First-principles data

## rutile MgF₂, on the r2SCAN structure
HLE17 results
calculated direct gap E_g^dir: 9.15 eV
experiment: band gap 12.0 eV